Simulation summary

- trimethyl(pyrrolidino)silane adsorbed on bare β-Mo2N(001), coverage 0.69 per nm², intact: rev-vdW-DF2 (remark: the same calculation in r2SCAN+rVV10 missed its lab check; the surface is metastable, as it has a lower form) adsorption energy (negative if bound) -1.39 eV
- Hf(OiPr)4 adsorbed on α-cristobalite SiO2(101) with 4.9 single silanols per nm², coverage 0.61 per nm², intact: HSE06-D3//r²SCAN+rVV10 (remark: the same calculation in r2SCAN+rVV10 missed its lab check; counts from the monomer, though the vapour can be largely dimers; at best metastable, as a reacted form is lower in r2SCAN+rVV10) adsorption energy (negative if bound) -1.65 eV
- Al(CH3CH(CH2)CH3)3 adsorbed on Al-terminated θ-CuAl2(001) precovered with 15.9 Al per nm², 1.83 nm² cell: RPBE//rev-vdW-DF2 (remark: the same calculation in rev-vdW-DF2 missed its lab check on clean surfaces; the surface itself rearranges; a bond is so stretched that an adsorbate may be little more than its pieces; an adsorbed state may be short-lived) adsorption energy (negative if bound) 0.31 eV
- Mo(C₆H₆)₂ on Mo(110) precovered with 0.5 ML O in threefold hollow sites, (2×1) cell, coverage 0.89 per nm², intact: r²SCAN+rVV10 (remark: not checked against measurements; at best metastable, as a reacted form is lower in r2SCAN+rVV10) adsorption energy (negative if bound) -1.31 eV
- HF adsorbed on bare zinc-blende ZnS(110), coverage 0.82 per nm², intact: HSE06-D3//r²SCAN+rVV10 (remark: the same calculation in r2SCAN+rVV10 missed its lab check) adsorption energy (negative if bound) -0.55 eV
- O₃ adsorbate on a fluorinated α-Al₂O₃(0001) slab, 15.3 bridging F atoms/nm², coverage 0.73 per nm², intact: RPBE-D3//r²SCAN+rVV10 (remark: not checked against measurements) adsorption energy (negative if bound) -0.12 eV
- SiMeCl3 adsorbed on bare Ir(111), coverage 0.98 per nm², intact: vdW-DF2 (remark: the same calculation in r2SCAN+rVV10 missed its lab check; at best metastable, as a reacted form is lower in r2SCAN+rVV10) adsorption energy (negative if bound) -0.44 eV
- acetic acid adsorbed on hydroxylated monoclinic ZrO2(-111), with 4.5 bridging OH per nm², coverage 0.75 per nm², intact: HSE06-D3//r²SCAN+rVV10 (remark: not checked against measurements; at best metastable, as a reacted form is lower in r2SCAN+rVV10; a bond of the surface opens) adsorption energy (negative if bound) -1.57 eV
- HfCl₄ on amorphous InGaZnO₄ with 6.9 OH/nm², coverage 0.86 per nm², intact: r²SCAN+rVV10 (remark: not checked against measurements; one small patch, and a learned potential made the glass; the surface is metastable, as it has a lower form; a bond of the surface opens) adsorption energy (negative if bound) -2.99 eV
- Co(CO)₃(NO) on OH/H-terminated Si(100)-(2×1), one of each per dimer, with the OH groups all on one side of the dimer row, coverage 0.85 per nm², intact: rev-vdW-DF2//r²SCAN+rVV10 (remark: not checked against measurements; at best metastable, as a reacted form is lower in r2SCAN+rVV10) adsorption energy (negative if bound) -0.36 eV
- CF₄(ads) on bare cubic-phase TaN(100), distorted, coverage 0.65 per nm², intact: r²SCAN+rVV10 (remark: this method missed its lab check; the program warned about an electronic state; the thin slab distorts; the surface is metastable, as it has a lower form; at best metastable, as a reacted form is lower in r2SCAN+rVV10) adsorption energy (negative if bound) -0.33 eV
- HF adsorbed on C54-TiSi₂(111) with Si termination: RPBE//rev-vdW-DF2 (remark: the same calculation in rev-vdW-DF2 missed its lab check) adsorption energy (negative if bound) -0.05 eV